Q: What does HSE06 + SOC give for holes in Sb4Se3S3 (P21/m)?
A: The Seebeck coefficient at 300 K (doping 1e+18 per cm³) is 556 μV/K, the Seebeck coefficient at 300 K (doping 1e+19 per cm³) is 359 μV/K, the Seebeck coefficient at 300 K (doping 1e+20 per cm³) is 176 μV/K and the Seebeck coefficient at 300 K (doping 1e+21 per cm³) is 60 μV/K.

Q: What does r2SCAN + SOC give for electrons in Hg3SiS2F6 (P-3m1)?
A: The Seebeck coefficient at 300 K (doping 1e+18 per cm³) is -459 μV/K, the Seebeck coefficient at 300 K (doping 1e+19 per cm³) is -264 μV/K, the Seebeck coefficient at 300 K (doping 1e+20 per cm³) is -97 μV/K and the Seebeck coefficient at 300 K (doping 1e+21 per cm³) is -23 μV/K.